First-principles data

When Al₃Hf₃NiPt₂ in P6̄2m is calculated with optB88-vdW, the mean atomic volume is 16.9 Å³/atom.